{"compound": "CdZn4Te5", "space_group": "P3m1", "method": "r²SCAN's bands fitted to HSE06's (with spin-orbit coupling)", "band gap of the bands used, in HSE06 with spin-orbit coupling [eV]": 1.49}
{"compound": "PdSrTeO₆", "space_group": "P-31c", "system": "temperature: 600, bands: hse06, carriers: electrons, doping: 19", "method": "r²SCAN's bands fitted to HSE06's (with spin-orbit coupling)", "band gap of the bands used, in HSE06 with spin-orbit coupling [eV]": 3.54}
{"compound": "Cd₂HgMgSe₄", "space_group": "I-42m", "method": "r²SCAN's bands fitted to HSE06's (with spin-orbit coupling)", "band gap of the bands used, in HSE06 with spin-orbit coupling [eV]": 1.50}
{"compound": "TlInS2-III", "space_group": "P63/mmc", "method": "r²SCAN's bands fitted to HSE06's (with spin-orbit coupling)", "band gap of the bands used, in HSE06 with spin-orbit coupling [eV]": 0.74}
{"compound": "Bi₂SrSe₄", "space_group": "R-3m", "method": "r²SCAN's bands fitted to HSE06's (with spin-orbit coupling)", "band gap of the bands used, in HSE06 with spin-orbit coupling [eV]": 0.39}
{"compound": "Nb2Te9", "space_group": "P-1", "method": "r²SCAN's bands fitted to HSE06's (with spin-orbit coupling)", "band gap of the bands used, in HSE06 with spin-orbit coupling [eV]": 0.91}
{"compound": "MgB4", "space_group": "Pnma", "system": "temperature: 900, bands: hse06, carriers: electrons, doping: 19", "method": "r²SCAN's bands fitted to HSE06's (with spin-orbit coupling)", "band gap of the bands used, in HSE06 with spin-orbit coupling [eV]": 0.67}
{"compound": "GaCsS₂-mC16", "space_group": "C2/c", "method": "r²SCAN's bands fitted to HSE06's (with spin-orbit coupling)", "band gap of the bands used, in HSE06 with spin-orbit coupling [eV]": 4.29}
{"compound": "Tl2BiSbTe4", "space_group": "P2/m", "method": "r²SCAN's bands fitted to HSE06's (with spin-orbit coupling)", "band gap of the bands used, in HSE06 with spin-orbit coupling [eV]": 0.09}
{"compound": "MgP₂", "space_group": "I4₁22", "method": "r²SCAN's bands fitted to HSE06's (with spin-orbit coupling)", "band gap of the bands used, in HSE06 with spin-orbit coupling [eV]": 1.98}
{"compound": "Zn₂Cd₂SeS₃", "space_group": "C2", "method": "r²SCAN's bands fitted to HSE06's (with spin-orbit coupling)", "band gap of the bands used, in HSE06 with spin-orbit coupling [eV]": 2.37}
{"compound": "wurtzite-stannite ZnCu₂GeS₄", "space_group": "Pmn2₁", "system": "temperature: 600, bands: hse06, carriers: holes, doping: 19", "method": "r²SCAN's bands fitted to HSE06's (with spin-orbit coupling)", "band gap of the bands used, in HSE06 with spin-orbit coupling [eV]": 1.77}
{"compound": "GaInAg₂Se₄", "space_group": "I-4", "method": "r²SCAN's bands fitted to HSE06's (with spin-orbit coupling)", "band gap of the bands used, in HSE06 with spin-orbit coupling [eV]": 1.12}